Computed values

HISS gives interstitial platinum in alpha-Al2O3 [R-3c, no. 167] (net spin 1 μB at charge -1 and 0 μB at charge -2, in a metastable form at charge -2) (remark: one charge is never the lowest (negative U); such values missed their lab check) an emission linewidth at 0 K for electron capture by the -1 charge state of 0.55 eV and a free-to-bound emission linewidth at 0 K (hole capture in charge state -2) of 0.59 eV.
r²SCAN gives a germanium-on-zinc substitution in cubic ZnSe (net spin 0 μB at charge +2 and 1 μB at charge +1) (remark: such values missed their lab check) an emission linewidth at 0 K for electron capture by the +2 charge state of 0.26 eV.
HSE06 gives the complex formed by an oxygen-on-carbon substitution and a missing carbon atom in 4H-SiC (on the hexagonal site of C and the quasi-cubic site of C, net spin 0 μB at charge 0 and 1 μB at charge -1, in a metastable form at charge 0) (remark: such values missed their lab check) a free-to-bound emission linewidth at 0 K (hole capture in charge state -1) of 0.37 eV.
DD-r2SCAN gives a palladium-on-tin substitution in rutile SnO2 [P42/mnm, no. 136] (net spin 0 μB at charge 0 and 1 μB at charge -1) (remark: such values missed their lab check) a free-to-bound emission linewidth at 0 K (hole capture in charge state -1) of 0.58 eV.
r²SCAN predicts that N on O's site next to Zn on Ga's site in InGaZnO4 [P2/m] (with its cations ordered, on the O site with 2 Ga + 2 Zn neighbours at a mean 2.03 Å, net spin 1 μB at charge -1 and 0 μB at charge -2) (remark: the pair isn't bound at some charges; such values missed their lab check) has a free-to-bound emission linewidth at 0 K (hole capture in charge state -2) of 0.37 eV.
HSE06 gives a rhenium-on-gallium substitution in β-Ga2O3 [C2/m, no. 12] (on the Ga site with 6 O neighbours at a mean 2.00 Å, net spin 2 μB at charge +2 and 3 μB at charge +1) (remark: such values missed their lab check) an emission linewidth at 0 K for electron capture by the +2 charge state of 0.57 eV.
r²SCAN gives a vanadium-on-gallium substitution in zinc blende GaSb [F-43m, no. 216] (net spin 2 μB at charge 0 and 3 μB at charge -1) (remark: one charge would lose its carrier to a band; such values missed their lab check) a free-to-bound emission linewidth at 0 K (hole capture in charge state -1) of 0.08 eV.
HISS gives the complex formed by a substitutional bismuth atom and the silicon self-interstitial in diamond cubic Si (net spin 1 μB at charge +2 and 0 μB at charge +1, in a metastable form at charge +1) (remark: one charge is never the lowest (negative U); it has rearranged away from the named sites; the pair isn't bound at some charges; such values missed their lab check) an emission linewidth at 0 K for electron capture by the +2 charge state of 0.12 eV and a free-to-bound emission linewidth at 0 K (hole capture in charge state +1) of 0.18 eV.
r²SCAN predicts that the complex formed by a fluorine-on-oxygen substitution and a magnesium-on-silicon substitution in quartz (SiO2) [P3221, no. 154] (net spin 1 μB at charge 0 and 0 μB at charge -1) (remark: such values missed their lab check) has an emission linewidth at 0 K for electron capture by the 0 charge state of 0.61 eV.
HSE06 gives an antimony-on-hafnium substitution in ordered Hf0.5Zr0.5O2 [Pc, no. 7] (net spin 0 μB at charge +1 and 1 μB at charge 0) (remark: one charge is never the lowest (negative U); the host also self-traps holes; such values missed their lab check) a free-to-bound emission linewidth at 0 K (hole capture in charge state 0) of 0.56 eV.
HISS predicts that Sn on Mg's site in MgO [Fm-3m] (net spin 1 μB at charge +1 and 0 μB at charge 0) (remark: one charge is never the lowest (negative U); such values missed their lab check) has an emission linewidth at 0 K for electron capture by the +1 charge state of 0.80 eV and a free-to-bound emission linewidth at 0 K (hole capture in charge state 0) of 0.78 eV.
HSE06 predicts that an arsenic-on-zirconium substitution in monoclinic ZrO2 (net spin 0 μB at charge +1 and 1 μB at charge 0) (remark: one charge is never the lowest (negative U); one vibration describes it poorly; the host also self-traps holes; such values missed their lab check) has a free-to-bound emission linewidth at 0 K (hole capture in charge state 0) of 0.48 eV.
DD-r2SCAN predicts that a manganese-on-silicon substitution in sinoite (Si2N2O) (net spin 4 μB at charge -1 and 5 μB at charge -2) (remark: such values missed their lab check) has an emission linewidth at 0 K for electron capture by the -1 charge state of 0.61 eV and a free-to-bound emission linewidth at 0 K (hole capture in charge state -2) of 0.59 eV.
DD-r2SCAN predicts that a rhenium-on-molybdenum substitution in 2H-MoS2 (net spin 0 μB at charge +1 and 1 μB at charge 0) (remark: such values missed their lab check) has a free-to-bound emission linewidth at 0 K (hole capture in charge state 0) of 0.17 eV.
HSE06 predicts that a nitrogen-on-oxygen substitution in hexagonal La2O3 (net spin 1 μB at charge +2 and 0 μB at charge +1) (remark: one charge is never the lowest (negative U); such values missed their lab check) has an emission linewidth at 0 K for electron capture by the +2 charge state of 0.48 eV.
DD-r2SCAN predicts that a substitutional sodium atom in C [Fd-3m, no. 227] (net spin 2 μB at charge +1 and 3 μB at charge 0, in a metastable form at charge +1) (remark: may be a broken-symmetry spin state; such values missed their lab check) has an emission linewidth at 0 K for electron capture by the +1 charge state of 0.16 eV and a free-to-bound emission linewidth at 0 K (hole capture in charge state 0) of 0.17 eV.